Calculated properties

[HSE06] Ge-I, complex of substitutional gallium and substitutional sulfur (Ga_Ge–S_Ge), at the measured lattice, charge 0, spin 1/2, about C3v symmetry, nucleus: Ge with 4 Ge at 2.45 Å, 7.94 Å from the atom with the most spin, mean of 6 alike (remark: the cell is far too small for this state; sensitive to the k-mesh; the isotropic part lacks core polarization): isotropic ⁷³Ge hyperfine constant = -12.2 MHz, anisotropic ⁷³Ge hyperfine coupling constant b (A∥ = a + 2b) = -0.24 MHz